First-principles data

Crystal	Symmetry	System	Functional	Remark	Result
hexagonal Br3CsNi (11-20)	P6_3/mmc, No. 194	slab thickness = 14.8 Å	DFT (r2SCAN)	-	magnetization M 0.40 Bohr magnetons per atom
trigonal Al2BaGe2La	P-3m1, No. 164	-	LAK	-	near-Fermi-level density of states (DOS, window half-width ≈ 0.4 eV) 0.400 states/eV per atom
monoclinic Mo2ReS9TeW2	Cm, No. 8	-	DFT (r2SCAN)	-	magnetization M 0.06 Bohr magnetons per atom
Zr2VFe3	P63/mmc	(10-10) surface, 8.7 Å film	DFT-PBEsol	doubtful	magnetization M 0.45 Bohr magnetons per atom
cubic Cr4HfTi	F-43m, No. 216	neutral point defect Hf(Cr), 24-atom simulation cell	DFT (r2SCAN)	-	average outward displacement of the defect's nearest neighbors 0.105 Å; maximum atomic displacement in the host lattice 0.113 Å
Al2B5N7	Cm	neutral B vacancy (site 1 of 3), 42-atom cell	r²SCAN+rVV10	-	calculated ε(lowest unoccupied) − ε(highest occupied) 0.504 eV
monoclinic Ba2Cu2Se5Th (010)	C2/m, No. 12	slab thickness = 8.4 Å	r²SCAN+D3(BJ)-ATM	-	CBM depth below vacuum 2.94 eV
trigonal Au3La2Zn6	P31m, No. 157	neutral point defect Vac(Au), pure-element reservoirs, 33-atom supercell	DFT-PBEsol	-	energy of formation 1.51 eV